| formula | symmetry | functional | remark | directional harmonic mean hole mass ⟨1/m_h*⟩⁻¹ [m₀] |
|---|---|---|---|---|
| BiSSbTe2 | R3m | DFT-LDA | - | 0.151 |
| Al4La3O12Y | Im-3m | mBJ | doubtful | 0.999 |
| Ca2ClF3 | R3m | GGA-PBE | doubtful | 2.020 |
| MoO6Te | P4mm | LAK | doubtful | 1.437 |
| InSbSe3 | R3m | PBE+D3(BJ) | - | 0.374 |
| Ge3S2Se2Sn | Pm | optB88-vdW | - | 0.572 |
| N4OSTi4 | Cm | r2SCAN meta-GGA | - | 3.263 |
| O2STeZr2 | P21 | GGA-PBE | - | 0.585 |